DFT results

1. aminated m-HfO2(001) with 3.8 bridging NH2/nm² and 3.8 bridging OH/nm², reaction MoCl5 → MoCl4* + Cl*, in-plane cell area 1.06 nm², pressure of the gas 10 Pa: transition-state theory on HSE06-D3(BJ)//r2SCAN+rVV10 (remark: r2SCAN+rVV10 missed its lab check on sticking probabilities; a higher saddle may lie on the way; an unconfirmed saddle; the adsorbed molecule has a nearly broken bond; the product can fall back, so it assumes a further step that takes 1 s; the saddle may be that of another motion; the slab has a lower form; with estimated vibrations) log10 of the net rate per site in s⁻¹, ignoring competing reactions (150 °C) 0.8, log10 of the net rate per site in s⁻¹, ignoring competing reactions (250 °C) 0.8, log10 of the net rate per site in s⁻¹, ignoring competing reactions (350 °C) 0.8, log10 of the net rate per site in s⁻¹, ignoring competing reactions (450 °C) 0.4